DFT results

crystal  space group  theory  remark  energy of mixing from AlN and InN in the F-43m structure [meV/atom]
ordered Al0.5In0.5N  P-4m2, No. 115  PBE0  doubtful: it includes the strain energy of another functional's geometry  63.64
ordered Al0.75In0.25N  P-43m, No. 215  PET-OMAD-S (machine-learned potential)  -  45.05